| Crystal | Space group | Theory | Result |
|---|---|---|---|
| FeBO3 | Pnma | r²SCAN+U | avg. spin mag. moment per Fe (own + induced) 5 μB |
| orthorhombic ScW3B4 | Pmm2, #25 | r2SCAN | real relative permittivity (n² − k²) at 633 nm 4.1; optical dielectric constant (imaginary part, 633 nm) 31 |
| rhombohedral SrAgIn2 | R3m, #160 | r2SCAN | minimum silver–indium bond distance d_min 2.77 angstrom; minimum strontium–silver bond distance d_min 3.35 angstrom |
| orthorhombic MgZrIn2 | Cmmm, #65 | r2SCAN | interband ε2 at 0.5 eV 29; interband ε2 at 0.75 eV 33; interband ε2 at 1 eV 35; interband ε2 at 1.25 eV 37; interband ε2 at 1.5 eV 26; interband ε2 at 2 eV 22 |
| tetragonal Yb2SnGe2 | P4/mbm, #127 | r2SCAN | interband ε2 at 0.5 eV 65; interband ε2 at 0.75 eV 61; interband ε2 at 1 eV 29; interband ε2 at 1.25 eV 30; interband ε2 at 1.5 eV 32; interband ε2 at 2 eV 24 |
| orthorhombic RbEuZrF7 | Cmcm, #63 | r2SCAN | principal EFG component Vzz at the Rb site -4.82 ×10²¹ V/m²; Rb quadrupolar asymmetry parameter ηQ 0.44; magnitude of e²qQ/h at the Rb site 15.6 MHz; maximum rubidium nuclear quadrupole resonance (NQR) frequency 8.02 MHz; principal EFG component Vzz at the Eu site 10.8 ×10²¹ V/m²; Eu quadrupolar asymmetry parameter ηQ 0.77 |
| tetragonal NaAcSe2 | I4_1/amd, #141 | r²SCAN+SOC | SOC-corrected r2SCAN band gap 2.59 eV |
| tetragonal KTl2Ni2F7 | I4/mmm, #139 | r²SCAN+U | energy separation to the next valence band of the same spin 0.00 eV |
| Ca2MnN2 | C2/m | r2SCAN | single-crystal elastic constant C11 155 GPa; single-crystal elastic constant C12 43.6 GPa; single-crystal elastic constant C13 53.6 GPa; single-crystal elastic constant C22 185 GPa; single-crystal elastic constant C23 43.1 GPa; single-crystal elastic constant C33 152 GPa |
| hexagonal Ba2NiPdSb2 | P-6m2, #187 | r²SCAN+rVV10 | volume 29 Å³ per atom |
| monoclinic C9H5ClINO | P2_1/c, #14 | r²SCAN+rVV10 | principal EFG component Vzz at the O site 17.3 ×10²¹ V/m²; O quadrupolar asymmetry parameter ηQ 0.34; magnitude of e²qQ/h at the O site 10.7 MHz; maximum oxygen nuclear quadrupole resonance (NQR) frequency 3.15 MHz; principal EFG component Vzz at the N site 11.6 ×10²¹ V/m²; N quadrupolar asymmetry parameter ηQ 0.53 |
| trigonal Rh2Se3 | P-31c, #163 | r2SCAN | unscreened plasma frequency 1.40 eV; RMS Fermi velocity 2.27 ×10⁵ m/s; ρλ 63.8 ×10⁻¹⁶ Ω m²; minimum plasma frequency 1.21 eV; plasma frequency along the direction where it is highest 1.71 eV; ρλ product along the best axis 47.8 ×10⁻¹⁶ Ω m² |